Fe2NiZnN (P4/mmm) by HSE06 → largest spin moment on one atom 2.881 μB
Al2PAs (Pca21), neutral P vacancy, 32-atom cell by r2SCAN → mean outward shift of the defect site's first shell of neighbours 0.115 Å, largest shift of a host atom 1.113 Å
tetragonal Hf₂ZrCo₃ (P4/mmm, #123), (110) surface plane, 4.4-Å-thick slab by r2SCAN → net magnetic moment 0.06 μB per atom
monoclinic LaZrTe₃ (C2/m, #12), W_{Zr}, 1 of 6 replaced by r2SCAN → density of states within about 0.4 eV of the Fermi level 0.386 states/eV per atom
BaNiSn2 (R-3m) by HSE06 → computed band gap 0.00 eV
orthorhombic Cd₄SSe₂Te (Amm2, #38) by HSE06 → computed widest gap near the Fermi level 1.046 eV, computed gap between filled and empty levels 1.046 eV
triclinic Rh₈PbGe₅Si₂ (P1, #1), middle pair by HISS (remark: doubtful: it includes the strain energy of another functional's geometry) → interaction energy of the pair (negative for attraction) 0.114 eV
tetragonal ZrTiPdIn (P4mm, #99), (110) surface plane, 8.5-Å-thick slab by HSE06 → computed band gap 0.00 eV
cubic Mg₂NiAg (Fm-3m, #225), (110) surface plane, 4.5-Å-thick slab by PBEsol → surface energy 1.04 J/m²
CrCo5Al4 (P4/mmm), (110) surface, 4.0 Å film by PET-OMat-S (machine-learned potential) → surface energy 2.13 J/m²
hexagonal MgNi₃ (P6₃/mmc, #194) by PBEsol → volume 11.8 Å³ per atom
NbCo3Al2 (P4/mmm) by r2SCAN → lattice constant a 2.782 Å, lattice constant c 9.401 Å, density 7.387 g/cm³, mean distance to the nearest neighbour 2.475 Å, shortest distance between two atoms 2.431 Å
monoclinic V₂Se₃ (C2/m, #12) by r2SCAN+D3(BJ) → density of states within about 0.2 eV of the Fermi level 0.368 states/eV per atom
hexagonal Sn (P6₃/mmc, #194), (0001) surface plane, H-terminated 22.7 Å slab by PBEsol+D3 → work function 4.25 eV
tetragonal Si₂C (I-4m2, #119) by TM → density of states within about 0.4 eV of the Fermi level 0.147 states/eV per atom
tetragonal BaY₄In₅ (P4/mmm, #123) by PET-MAD-S 1.6 (machine-learned potential) → volume 28.6 Å³ per atom